{"compound": "a Ge dangling bond (backed by two Ge and one O) near the interface of HfO2 on Ge(001)", "system": "0.4 Å into the Ge from interface 2, the lower (001) face of Ge against HfO2, total charge 0, reaction: among the atoms of Ge-H + HF, a step that breaks Ge-H, O-Hf, Hf-O, O-H and Hf-F and forms Ge-F, Hf-O and H-H", "method": "hybrid DFT (HSE06)", "remark": "one path at one site in one model; an end point may not be fully relaxed; may include a change elsewhere in the stack; the path dips below its start; not checked against measurements", "energy of the initial state relative to the neutral passivated site alone and HF in the gas [eV]": -0.91}
{"compound": "Si3≡Si• dangling bond near the HfSiO4/Si(001) interface", "system": "0.6 Å into the Si from interface 1, the upper (001) face of Si against HfSiO4, total charge 0, reaction: Si-H + HF → Si-F + H2", "method": "DFT (r2SCAN)", "remark": "one path at one site in one model; not checked against measurements", "energy of the initial state relative to the neutral passivated site alone and HF in the gas [eV]": -0.40, "energy of the transition state relative to the neutral passivated site alone and HF in the gas [eV]": 0.90, "energy of the final state relative to the neutral passivated site alone and HF in the gas [eV]": -0.69, "reaction energy from separated reactants to separated products [eV]": -0.83}